Computed values

| Formula | Symmetry | Case | Theory | Remark | Result |
|---|---|---|---|---|---|
| MgCd4Te5 | I-4 | - | DFT (PBEsol) | - | hole mass (harmonic mean over directions) 0.200 m_e |
| ReCr5 | P2/m | - | DFT (r2SCAN) | doubtful | volume 12.9 Å³ per atom |
| CsLiHgTe2 | I-4m2, tetragonal | - | DFT (PBEsol) | - | volume 32.5 Å³ per atom |
| Sn2Pt2S2Te5Se | Cm | - | DFT (r2SCAN) | doubtful: it relaxed to a cell whose proportions differ from the given one's by over 8%; without LO-TO splitting | top optical phonon 287 cm⁻¹ |
| K2PdH2 | I4/mmm, tetragonal | - | sX-LDA | - | calculated smallest direct gap 1.960 eV; hole mass (harmonic mean over directions) 1.406 m_e |
| 2H-NbS2 | - | - | LAK | - | density of states within about 0.2 eV of the Fermi level 0.893 states/eV per atom |
| Pb2HgSn3Se6 | C2/m, monoclinic | [010] axis strained uniaxially by -1% | DFT (r2SCAN) | - | lattice constant a 18.55 Å; lattice constant b 4.290 Å; lattice constant c 8.781 Å; density 7.129 g/cm³; mean distance to the nearest neighbour 2.809 Å; shortest distance from Sn to its first shell of neighbours 2.716 Å |
| ordered Ga0.25Al0.75N | R3m, rhombohedral | -2% equibiaxial strain in (0001) | BEEF-vdW | - | energy relative to the unstrained cell 13.46 meV/atom; mean in-plane stress, positive in tension -10.02 GPa |
| Zr3HfCN3 | I4mm, tetragonal | - | hybrid DFT (HSE06) | - | density of states within about 0.2 eV of the Fermi level 0.227 states/eV per atom |
| Li2GaRhO4 | P2/m, monoclinic | constrained to the Li2InRhO4 lattice | DFT (r2SCAN) | - | mean distance to the nearest neighbour 2.089 Å; mean distance from the Ga site to its 6 nearest neighbours 2.049 Å |
| Al4SiGe3P4 | Cm, monoclinic | - | hybrid DFT (HSE06) | - | calculated smallest direct gap 1.435 eV |
| HgPb2I4 | C2/m, monoclinic | - | DFT-LDA | doubtful: it includes the strain energy of another functional's geometry | energy of formation -0.69 eV per atom |
| MgSnF6 | Fm-3m, cubic | - | DFT (PBEsol) | - | static permittivity 4.8 |
| Sc3SiO | P4/mbm | - | DFT (PBEsol) | - | energy of formation -1.65 eV per atom |
| GeBiTe3 | R-3, rhombohedral | [1-100] axis strained uniaxially by +1.5% | DFT-LDA | - | calculated band gap 0.23 eV |
| MgYIr2Ga2 | P-3m1, trigonal | - | MACE-MPA-0 (machine-learned potential) | - | volume 18.0 Å³ per atom |